Calculated properties

[HSE12] tetragonal CaAu₄Cd₂ [I4/mmm], (100) slab, 10.6 Å thin film (remark: doubtful: it includes the strain energy of another functional's geometry): surface energy σ = 1.00 J/m^2
[HSE06] BaPdAg2 [R-3m], (11-20) surface, 4.6 Å film (remark: doubtful: it includes the strain energy of another functional's geometry): surface energy σ = 0.60 J/m^2
[HSE06] Hf2CrN3 [I4/mmm], (001) surface, 19.7 Å film (remark: doubtful: it includes the strain energy of another functional's geometry): surface energy σ = 1.09 J/m^2
[LDA] hexagonal Sr₆ZnBi₂ [P6̄2m], (101̄0) slab, 7.6 Å thin film (remark: doubtful: it includes the strain energy of another functional's geometry): surface energy σ = 0.66 J/m^2
[r2SCAN] rhombohedral GaAl₃PSb₃ [R3m], (112̄0) slab, 6.4 Å thin film: surface energy σ = 0.64 J/m^2
[PBEsol] monoclinic Pb₃Sn₂S₅ [C2/m], (010) slab, 8.2 Å thin film: surface energy σ = 0.31 J/m^2
[HSE06] rhombohedral SnGeSeTe [R3m], (010) slab, 10.4 Å thin film (remark: doubtful: it includes the strain energy of another functional's geometry): surface energy σ = 0.26 J/m^2
[PET-OMat-S (machine-learned potential)] orthorhombic Ti₂NbPt₃ [Imma], (001) slab, 11.8 Å thin film: surface energy σ = 2.19 J/m^2
[MACE-MPA-0 (machine-learned potential)] trigonal SrCoSeO₆ [P312], (112̄0) slab, 4.9 Å thin film: surface energy σ = 0.60 J/m^2
[MACE-MPA-0 (machine-learned potential)] tetragonal Zr₆PtPd [I4/mmm], (100) slab, 4.7 Å thin film: surface energy σ = 1.38 J/m^2
[PBEsol] TbIr2Si2 [I4/mmm], (100) surface, 8.1 Å film: surface energy σ = 2.31 J/m^2
[HSE06] trigonal TaAlN₂ [P3m1], (112̄0) slab, 4.7 Å thin film (remark: doubtful: it includes the strain energy of another functional's geometry): surface energy σ = 1.47 J/m^2
[PET-MAD-S 1.6 (machine-learned potential)] hexagonal Y₂TeS [P6₃/mmc], (112̄0) slab, 4.0 Å thin film (remark: doubtful): surface energy σ = 0.78 J/m^2
[PBEsol] tetragonal BaMnPF [P4/nmm], (100) slab, 7.9 Å thin film: surface energy σ = 0.80 J/m^2
[PET-OMAD-S (machine-learned potential)] trigonal La₂Ir [P3̄m1], (101̄0) slab, 7.3 Å thin film: surface energy σ = 0.92 J/m^2
[optPBE-vdW] Ta2MoN3 [Pmc21], (010) surface, 8.9 Å film (remark: doubtful: it includes the strain energy of another functional's geometry): surface energy σ = 2.96 J/m^2